At the rVV10 level, trigonal TiSnSe4 in P3m1, #156 (P3m1 site ordering, fraction of unlike pairs = 50%) shows an energy relative to the P3m1 ordering with 0% unlike pairs of 14.65 meV per atom.